First-principles data

DFT-LDA predicts that the (112) surface of Mg5In2Ga (I4/mcm) has a specific surface energy of 0.72 J/m².

r2SCAN+rVV10 predicts that a (210) slab of GePdTe (P2$_{1}$3) has a WF of 4.71 eV.

r2SCAN+U predicts that La₃NdNi₂Ti₂O₁₂ (P1̄) (remark: 4f moments left out) has a site magnetic moment (max.) of 1.66 μB, a μ$_{0M}$ of 0.00 T and an energy change from FM to the most stable non-FM ordering of -56 meV per magnetic atom.

r2SCAN+rVV10 predicts that a (110) slab of CPaRu$_{3}$ (Pm$\bar{3}$m) has a specific surface energy of 2.35 J/m².

r2SCAN+U predicts that KGaV2O7 (P21) has a density of 2.75 g/cc and an energy above the lowest-energy combination of other phases of 21 meV per atom.

r²SCAN predicts that Y8Pt8O27 (C2) has an electronic dielectric permittivity ε$_{el}$ (r2SCAN meta-GGA) of 7.11.

r²SCAN predicts that Ba$_{4}$N$_{4}$Zr (P$\bar{1}$) has a density of 5.69 g/cc, an energy above the lowest-energy combination of other phases of 20 meV per atom and an energy of cohesion of 4.68 eV/atom.

r2SCAN+rVV10 gives Cd$_{2}$OSc$_{2}$ (Fd$\bar{3}$m) an E$_{form}$ of -1.43 eV/atom.

r²SCAN predicts that AlFeGaOs$_{2}$Si$_{3}$ (P$\bar{1}$) has a density of 9.44 g/cc, an energy above the lowest-energy combination of other phases of 77 meV per atom and an energy of cohesion of 5.52 eV/atom.

HSE gives Be$_{13}$LiLuPt$_{3}$ (Imm2) a calculated bandgap energy of 0.66 eV.

r²SCAN gives Cu$_{4}$Zr$_{5}$ (I4/mmm) (remark: the magnetic order is undecided) a site magnetic moment (max.) of 0.42 μB, a μ$_{0M}$ of 0.00 T, an abs((N_↑ − N_↓)/(N_↑ + N_↓)) at E$_{F}$ of 0.00 % and an energy change from FM to the most stable non-FM ordering of -2 meV per magnetic atom.

r²SCAN gives Hf3Ti2NbN6 (Cm) a density of 10.31 g/cc, an energy of cohesion of 7.08 eV/atom and a D(E$_{F}$) of 0.319 per eV per atom.